Computed values

Calculations on GeS4V2 in C2/m with r2SCAN meta-GGA yield a Ge 4s PDOS per atom integrated over occupied states of 1.8, an EF-referenced center of mass of the occupied Ge 4s partial DOS of -7.01 eV, a Ge 4p PDOS per atom integrated over occupied states of 1.8, a V 3d PDOS per atom integrated over occupied states of 3.7, an EF-referenced center of mass of the occupied V 3d partial DOS of -2.05 eV and a S 3p PDOS per atom integrated over occupied states of 4.6.